First-principles data

AlH(acac) adsorbed on the Al/Ir-terminated (110) surface of IrAl, acac: acetylacetonate by rev-vdW-DF2 (remark: a bond is so stretched that an adsorbate may be little more than its pieces) -> shortest bond from adsorbate Al to surface Ir 2.39 Å, shortest bond from adsorbate Al to surface Al 2.96 Å, shortest bond from adsorbate H to surface Ir 1.64 Å, longest C-C bond length within the adsorbate 1.49 Å, Al-O bond length within the adsorbate 1.83 Å, C-O bond length within the adsorbate 1.30 Å